cubic Tl$_3$VSe$_4$ [I$\bar{4}$3m], +3% biaxial strain in the (111) plane; r²SCAN; V/N 30.7 Å3/atom